| compound | space group | case | functional | remark | result |
|---|---|---|---|---|---|
| Mg2Ag2In | P4/mbm | Sn_In center, 1 in 6 | DFT (PBEsol) | - | substitutional energy 0.03 eV |
| hexagonal U2N3 | - | (0001)-oriented surface, 5.7 Å film | HSE06 hybrid DFT | doubtful | theoretical energy gap 1.14 eV |